metal-ferroelectric-metal stack of (001)-oriented P4mm PbTiO<sub>3</sub> and Cu(001) electrodes at zero bias, 17 cation planes (TiO<sub>2</sub> termination), fcc Cu in-plane strained to match the film, abrupt single-domain, at the interface P points away from / r²SCAN+rVV10 (remark: not checked against measurements; the electrode is strained by up to 8.7%) / areal number density of film O to electrode Cu contacts 13.3 per nm² / shortest contact distance between film O and electrode Cu atoms 1.94 angstrom / average O(film)–Cu(electrode) bond length 1.94 angstrom / areal number density of film Ti to electrode Cu contacts 26.6 per nm² / shortest contact distance between film Ti and electrode Cu atoms 2.95 angstrom / average Ti(film)–Cu(electrode) bond length 2.95 angstrom